Computed values

Task: estimate the r2SCAN+U result for LiNbO3-type FeScO3 (R3c).
Answer: d_33,max 5.2 pC/N, maximum longitudinal piezoelectric stress coefficient 1.35 C/m², max. clamped-film piezoelectric constant e31,f 0.24 C/m², piezoelectric d coefficient for hydrostatic loading 4.9 pC/N, minimum principal strain per unit electric field along the polar axis -0.2 pC/N and max. piezoelectric shear coefficient d_shear 5.8 pC/N

Q: What does DFT (r2SCAN) give for GaGd3S6 (#36)?
A: The d_33,max is 1.4 pC/N, the maximum longitudinal piezoelectric stress coefficient is 0.09 C/m², the max. clamped-film piezoelectric constant e31,f is 0.22 C/m², the piezoelectric d coefficient for hydrostatic loading is 1.2 pC/N, the minimum principal strain per unit electric field along the polar axis is -1.37 pC/N and the max. piezoelectric shear coefficient d_shear is 2.9 pC/N.

Task: estimate the DFT (r2SCAN) result for CrP2O7 (#4).
Answer: d_33,max 3.3 pC/N, maximum longitudinal piezoelectric stress coefficient 0.39 C/m², max. clamped-film piezoelectric constant e31,f 0.43 C/m², piezoelectric d coefficient for hydrostatic loading 2.3 pC/N, minimum principal strain per unit electric field along the polar axis -3.25 pC/N and max. piezoelectric shear coefficient d_shear 7.8 pC/N

Q: What does DFT (r2SCAN) give for Y5Gd3O12 (#1)?
A: The d_33,max is 0.1 pC/N, the maximum longitudinal piezoelectric stress coefficient is 0.03 C/m², the max. clamped-film piezoelectric constant e31,f is 0.01 C/m², the piezoelectric d coefficient for hydrostatic loading is 0.2 pC/N and the max. piezoelectric shear coefficient d_shear is 0.2 pC/N.

Task: estimate the r2SCAN+U result for TiCrSbO6 (#102).
Answer: d_33,max 1.9 pC/N, maximum longitudinal piezoelectric stress coefficient 0.54 C/m², max. clamped-film piezoelectric constant e31,f 0.60 C/m², piezoelectric d coefficient for hydrostatic loading 1.6 pC/N, minimum principal strain per unit electric field along the polar axis -1.3 pC/N and max. piezoelectric shear coefficient d_shear 4.1 pC/N

Q: What does r2SCAN+U give for rhombohedral BiFeO3 (R3c)?
A: The d_33,max is 86.3 pC/N, the maximum longitudinal piezoelectric stress coefficient is 4.97 C/m², the max. clamped-film piezoelectric constant e31,f is 5.82 C/m², the piezoelectric d coefficient for hydrostatic loading is 27.9 pC/N, the minimum principal strain per unit electric field along the polar axis is 5.4 pC/N and the max. piezoelectric shear coefficient d_shear is 166.72 pC/N.

Q: What does DFT (r2SCAN) give for AlGd3O6 (#36)?
A: The d_33,max is 2.3 pC/N, the maximum longitudinal piezoelectric stress coefficient is 0.22 C/m², the max. clamped-film piezoelectric constant e31,f is 0.43 C/m², the piezoelectric d coefficient for hydrostatic loading is 1.1 pC/N, the minimum principal strain per unit electric field along the polar axis is -1.3 pC/N and the max. piezoelectric shear coefficient d_shear is 5.6 pC/N.

Task: estimate the r2SCAN+U result for Li3Co3Ge6O16 (P21).
Answer: d_33,max 0.7 pC/N, maximum longitudinal piezoelectric stress coefficient 0.13 C/m², max. clamped-film piezoelectric constant e31,f 0.09 C/m², piezoelectric d coefficient for hydrostatic loading 0.4 pC/N, minimum principal strain per unit electric field along the polar axis -0.5 pC/N and max. piezoelectric shear coefficient d_shear 1.0 pC/N

Q: What does r2SCAN+U give for Li2Cr(CO3)(PO4) (P21)?
A: The d_33,max is 2.2 pC/N, the maximum longitudinal piezoelectric stress coefficient is 0.11 C/m², the max. clamped-film piezoelectric constant e31,f is 0.21 C/m², the piezoelectric d coefficient for hydrostatic loading is 0.2 pC/N, the minimum principal strain per unit electric field along the polar axis is -0.7 pC/N and the max. piezoelectric shear coefficient d_shear is 5.3 pC/N.

Task: estimate the r2SCAN+U result for MoFeLaCaO6 (#7).
Answer: d_33,max 2.8 pC/N, maximum longitudinal piezoelectric stress coefficient 0.30 C/m², max. clamped-film piezoelectric constant e31,f 0.51 C/m², piezoelectric d coefficient for hydrostatic loading 0.4 pC/N and max. piezoelectric shear coefficient d_shear 4.4 pC/N

Q: What does r2SCAN+U+rVV10 give for Ti5Fe7O18 (#1)?
A: The d_33,max is 2.92 pC/N, the maximum longitudinal piezoelectric stress coefficient is 0.48 C/m², the max. clamped-film piezoelectric constant e31,f is 0.45 C/m², the piezoelectric d coefficient for hydrostatic loading is 1.0 pC/N and the max. piezoelectric shear coefficient d_shear is 6.2 pC/N.

Q: What does r2SCAN+U give for SrLaFeSnO6 (Pc)?
A: The d_33,max is 1.9 pC/N, the maximum longitudinal piezoelectric stress coefficient is 0.40 C/m², the max. clamped-film piezoelectric constant e31,f is 0.32 C/m², the piezoelectric d coefficient for hydrostatic loading is 0.8 pC/N and the max. piezoelectric shear coefficient d_shear is 2.79 pC/N.

Q: What does r2SCAN+U give for MgMnCr4O8 (F-43m)?
A: The d_33,max is 0.2 pC/N, the maximum longitudinal piezoelectric stress coefficient is 0.03 C/m², the max. clamped-film piezoelectric constant e31,f is 0.03 C/m², the piezoelectric d coefficient for hydrostatic loading is 0.0 pC/N and the max. piezoelectric shear coefficient d_shear is 0.289 pC/N.

Q: What does r2SCAN+rVV10 give for MnMg4Se5 (#82)?
A: The d_33,max is 5.29 pC/N, the maximum longitudinal piezoelectric stress coefficient is 0.26 C/m², the max. clamped-film piezoelectric constant e31,f is 0.24 C/m², the piezoelectric d coefficient for hydrostatic loading is 0.0 pC/N and the max. piezoelectric shear coefficient d_shear is 9.2 pC/N.

Q: What does r2SCAN+U give for Fe2BaO4 (#36)?
A: The d_33,max is 8.6 pC/N, the maximum longitudinal piezoelectric stress coefficient is 0.67 C/m², the max. clamped-film piezoelectric constant e31,f is 0.47 C/m², the piezoelectric d coefficient for hydrostatic loading is 3.6 pC/N, the minimum principal strain per unit electric field along the polar axis is -4.7 pC/N and the max. piezoelectric shear coefficient d_shear is 10.2 pC/N.

Q: What does DFT (r2SCAN) give for GaGd3O6 (#36)?
A: The d_33,max is 2.5 pC/N, the maximum longitudinal piezoelectric stress coefficient is 0.25 C/m², the max. clamped-film piezoelectric constant e31,f is 0.35 C/m², the piezoelectric d coefficient for hydrostatic loading is 0.4 pC/N, the minimum principal strain per unit electric field along the polar axis is -1.18 pC/N and the max. piezoelectric shear coefficient d_shear is 6.0 pC/N.

Task: estimate the r2SCAN+U result for FeLi2SiO4 (#31).
Answer: d_33,max 11.1 pC/N, maximum longitudinal piezoelectric stress coefficient 1.11 C/m², max. clamped-film piezoelectric constant e31,f 1.07 C/m², piezoelectric d coefficient for hydrostatic loading 2.3 pC/N, minimum principal strain per unit electric field along the polar axis -4.9 pC/N and max. piezoelectric shear coefficient d_shear 14.2 pC/N